Computed values

formula	symmetry	system	functional	result
anti-PbO-type CoSe	-	-	r²SCAN	largest atomic magnetic moment 1.66 μ_B; magnetic polarization J 0.00 T; absolute spin polarisation at the Fermi level 0.00 %; E(lowest non-FM order) − E(FM) -58 meV per magnetic atom
CoCuSe2	Cm	-	r²SCAN	average volume per atom 20.4 Å³/atom
HfTiFe3Ga	R3m	(11-23) surface	r²SCAN	surface energy per unit area 2.29 J m⁻²
ZrScSrN3	Pmmn	-	r²SCAN	average volume per atom 13.4 Å³/atom